Calculated properties

r²SCAN run on YHf2Rh3 in P4/mmm, (101) surface, 9.2 Å film finished: surface energy = 2.0 J/m²
GGA-PBEsol run on CeOs2Si2 in No. 139, (100) facet, film thickness 4.2 Å finished: surface energy = 2.3 J/m²
GGA-PBEsol run on Hf4ZrC5 in I4/m, (110) surface, 15.5 Å film finished: surface energy = 2.9 J/m²
SevenNet-l3i5 (machine-learned potential) run on RhAl8 in No. 139, (001) facet, film thickness 7.9 Å finished: surface energy = 0.7 J/m²
r²SCAN run on WTiSiC3 in No. 156, (11-20) facet, film thickness 4.7 Å finished: surface energy = 2.0 J/m²
PET-OMat-S (machine-learned potential) run on CoNiCu4 in No. 156, (11-20) facet, film thickness 3.7 Å finished: surface energy = 2.0 J/m²
GGA-PBEsol run on SrSnS2 in Cm, (010) surface, 11.7 Å film finished: surface energy = 0.3 J/m²
HSEsol run on ZnSe in No. 160, (11-20) facet, film thickness 8.0 Å (remark: doubtful: it includes the strain energy of another functional's geometry) finished: surface energy = 0.4 J/m²; vs experimental value: ZnSe (F-43m): surface energy 0.6 J/m² ((110) face, fracture energy, fracture experiments)
MACE-MPA-0 (machine-learned potential) run on Co3Ni2 in R-3m, (10-11) surface, 8.5 Å film finished: surface energy = 2.7 J/m²
WC run on V8Mo4Cr in No. 12, (001) facet, film thickness 9.1 Å (remark: doubtful: it includes the strain energy of another functional's geometry) finished: surface energy = 3.4 J/m²
r²SCAN run on CaAu2In in P63/mmc, (10-10) surface, 12.2 Å film finished: surface energy = 1.0 J/m²
HSE12s run on W3RuIr2 in No. 123, (101) facet, film thickness 10.7 Å (remark: doubtful: it includes the strain energy of another functional's geometry) finished: surface energy = 3.6 J/m²